Computed values

PdSe2 in Pa-3 by GGA-PBEsol => lattice parameter along the a axis 6.153 Å, density ρ 7.538 g cm⁻³, average distance from each atom to its closest neighbor 2.492 Å, shortest interatomic contact 2.453 Å; vs measured: PdSe2 (distorted pyrite-type orthorhombic, Pbca): density = 6.77 g/cm³
Al3Ir in P63/mmc by GGA-PBE => lattice parameter along the a axis 5.449 Å, lattice parameter c 4.543 Å; vs measured: c = 7.756 Å (Na3As type)
zinc germanium dinitride in R3m, oxygen at the nitrogen position (O_N) (next to 1 Ge and 3 Zn), (0001) biaxial strain ε∥ = -0.8% (ordered-cell indexing), 1 of 14 sublattice sites by GGA-PBEsol => lattice parameter along the a axis 3.158 Å, lattice parameter c 15.86 Å, ⟨dNN⟩ (dopant site, 4-fold coordination) 1.996 Å, relative change in mean atomic volume 0.283 %
indium(II) sulfide, ultrathin sheet by GGA-PBE => lattice parameter along the a axis 3.908 Å, unit-cell parameter b 6.768 Å, average distance from each atom to its closest neighbor 2.546 Å, distance between the outermost atomic planes 5.179 Å, mean bond length at the In site for 4-fold coordination 2.614 Å
Ti8C5 in R-3m, boron at the carbon position (B_C) (site 3 of 3), sublattice concentration 1/10 by r²SCAN => lattice parameter along the a axis 6.145 Å, lattice parameter c 14.99 Å, ⟨dNN⟩ (dopant site, 6-fold coordination) 2.220 Å, relative change in mean atomic volume 1.406 %
Ag2PdO2 in C2/m, bismuth at the palladium position (Bi_Pd), sublattice concentration 1/7 by GGA-PBE => lattice parameter along the a axis 5.507 Å, unit-cell parameter b 10.36 Å, lattice parameter c 3.148 Å, ⟨dNN⟩ (dopant site, 4-fold coordination) 2.379 Å, relative change in mean atomic volume 3.616 %
WMoTe4 in P-3m1 by rVV10 => lattice parameter along the a axis 3.598 Å, lattice parameter c 28.48 Å
SnGe in P3m1, Mn substituting for Sn, 1 in 18 by r²SCAN => lattice parameter along the a axis 4.296 Å, lattice parameter c 7.107 Å, ⟨dNN⟩ (dopant site, 4-fold coordination) 2.510 Å, relative change in mean atomic volume -1.600 %